When the (102) surface of ZrCuSiAs (P4/nmm) is calculated with r²SCAN+rVV10, the work function is 4.24 eV.